First-principles data

formula; space group; system; theory; remark; result
zinc-blende GaP; F-43m; N on P's site next to interstitial H, charge 0, spin 1/2, about C3v symmetry, nucleus: Ga with 4 P at 2.35 to 2.36 Å, 3.7 Å from the atom with the most spin, mean of 3 alike; PBEsol on HSE06 geometries; -; atomic spin population (Voronoi partitioning) 0.024 electrons
amorphous phase of In-Ga-Zn-O with 2:1:2 cation stoichiometry; -; "O atom (bonded to 3 In and 1 Zn; 3.06 Å from the defect) at an O vacancy holding one H (charge +1; as H on metal; the missing O was bonded to 2 In and 1 Zn; nearest metals In at 2.0 Å, Zn at 2.1 Å, In at 2.1 Å, Zn at 2.9 Å and Ga at 3.6 Å)"; r2SCAN; "not checked against measurements; a learned potential made the glass; without the cell's charged background, about 0.2 eV higher per unit of positive charge; with the core hole its sign may differ"; "initial-state oxygen 1s core-electron binding energy minus its mean value in the film without defects 0.33 eV; initial-state O 1s core-level binding energy shift relative to the same atom in the defect-free structure 0.29 eV"
Hf on Si's site near the interface of pseudomorphic Si0.75Ge0.25 on Si(001); -; 2.1 Å into the Si0.75Ge0.25 from interface 1, site bonded to 4 Si; HSE06; one site in one model; "total spin magnetic moment (q = 0) 0.00 μB; shortest bond length of the Hf atom, to Si, charge state 0 2.591 Å; q_IAO(Hf), charge state 0 0.92 e"
second intermediate in the aqueous cleavage of the Si-N bond of Si(NH2)(OH)2-NHSiH3 (a cluster model of silicon nitride) by HF2⁻ with NH4⁺; -; "3 further explicit waters, etchant at 1 mol/L, its parts already together, associative path; at this point: adduct"; ωB97M-V/SMD//B3LYP-D4; -; "Wiberg bond order between the central Si and the leaving N 0.45; charge of the central Si in Knizia's intrinsic atomic orbital scheme 1.89 e; charge of the departing N atom in the intrinsic atomic orbital basis -0.93 e; Si–F Wiberg index for the newly created bond 0.57"
nitrided SiO2 on the 4H-SiC{0001} faces; -; "C atom (bonded to 3 Si at 1.80 to 1.85 Å; 1.6 Å from the defect's centre; 0.9 Å into the 4H-SiC from the interface at the C face (000-1) of 4H-SiC) at interstitial H (charge -1; 0.5 Å into the amorphous SiO2 from the interface at the C face (000-1) of 4H-SiC) in a stack"; HSE06 ΔSCF; "atoms' shifts narrowly missed their lab check; one small model of the interface; its carriers may lie in a trap of the stack's own; the H stays a proton, with its electrons on the stack's own atoms"; E_B(C 1s) − ⟨E_B⟩(C 1s inside defect-free 4H-SiC) -1.49 eV
4H-SiC; -; sulfur-hydrogen pair (S_C–H_i), quasi-cubic C site, spin moment 0 μB in charge state +3 and 1 μB in charge state +2; HISS; "it has rearranged away from the named sites; one charge is never the lowest (negative U); the pair isn't bound at some charges; this method missed its lab check"; "trap level E_t − E_v (+3/+2) 1.94 eV; trap depth E_c − E_t (+3/+2) 1.74 eV"
perovskite-phase BaZrO3 with 1 gallium and 1 niobium co-substituted for zirconium in every 8 formula units; -; most stable ordering found, relaxed to zero stress, space group C2/m, pc axes ordered a ≤ b ≤ c, single domain at 0 K, clamped lattice; LDA; not checked against measurements; "differential permittivity along c averaged over fields from −1 to +1 MV/cm 59.1; induced polarisation along the c axis at 1 MV/cm 5.15 μC/cm2; ESD at 1 MV/cm along c 2.49 J/cm³"
gaseous Ni(O2CH); -; name: (formato)nickel; G0W0@ωB97X-D3(BJ)//ωB97X-D3(BJ); not checked against measurements; "ionization energy of occupied level 13, counted from the highest, degenerate levels grouped 14.9 eV; ionization energy of occupied level 14, counted from the highest, degenerate levels grouped 15.6 eV; ionization energy of occupied level 15, counted from the highest, degenerate levels grouped 15.8 eV; ionization energy of occupied level 16, counted from the highest, degenerate levels grouped 16.6 eV; ionization energy of occupied level 17, counted from the highest, degenerate levels grouped 19.8 eV; ionization energy of occupied level 18, counted from the highest, degenerate levels grouped 30.0 eV"